Simulation summary

Calculations on cleavage along the (101̄0) plane of titanium diboride (P6/mmm) (isostructural with AlB₂, split between atomic planes initially 0.87 Å apart, exposing B on one face and Ti on the opposite face) with RPBE on rescaled r²SCAN geometries (remark: not checked against measurements) yield a Griffith work of fracture after relaxation in a 1×1 in-plane cell (both fracture surfaces together) of 8.42 J/m^2, an unrelaxed cleavage energy (total for both faces) of 9.39 J/m^2 and a maximum traction under rigid separation (estimated at the r2SCAN peak-traction opening) of 62.5 GPa.